The (11-20) surface of Rb2KRhCl6 (P-3m1) (10.5 Å film) was studied in r²SCAN+rVV10+SOC, where its specific surface energy equals 0.22 J/m².
Within r²SCAN+SOC, the (110) surface plane of Ti4CuGa5 (P4/m) (film thickness 17.5 Å) is found to have a workfunction of 3.60 eV.
ZnCd5S5Se (P2) was studied in DFT-PBEsol, where its formation energy from the elements equals -0.65 eV/atom.
Within DFT-r2SCAN, the (100) surface plane of NbNi4 (Imma) (film thickness 7.6 Å) is found to have a workfunction of 4.72 eV.
A neutral Bi vacancy in KBiS2 (P-3m1) (36-atom cell, from the pure elements) was studied in DFT-PBEsol (remark: doubtful), where its formation energy equals 4.47 eV.
Ti3Pt2PdZnIn2 (Amm2) was studied in r²SCAN+D3(BJ)-ATM+SOC, where its DOS near EF (about ±0.4 eV) equals 0.654 states/eV per atom.
Within HSE12, Ta2MoWIr6Co6 (Imm2) (remark: doubtful: it includes the strain energy of another functional's geometry) is found to have a TaWIr3Co3–TaMoIr3Co3 mixing energy (Amm2 endmembers as reference) of 187.6 meV per atom.
The (101) surface of La2YSb2 (P4/mbm) (7.7 Å film) was studied in DFT-r2SCAN, where its valence band maximum below the vacuum level equals 3.20 eV.
The (100) surface of BaAgSF (P4/nmm) (16.8 Å film) was studied in BEEF-vdW, where its computed band-gap energy equals 1.43 eV.
monoclinic BaIrO3 (C2/m) was studied in vdW-DF-cx, where its DOS near EF (about ±0.4 eV) equals 0.502 states/eV per atom, its spin polarization near the Fermi level equals -8.74 % and its maximum site-projected spin moment equals 0.466 μB.
The (110) surface plane of La4Ag3Cu (P4/mmm) (film thickness 5.2 Å) was studied in HSE03 (remark: doubtful: it includes the strain energy of another functional's geometry), where its specific surface energy equals 0.78 J/m².
Within DFT-PBEsol, Sn substituting for Cu (site 2 of 2) in famatinite Cu3SbS4 (I-42m) (site fraction 1/12) is found to have an energy of substitution of 0.94 eV.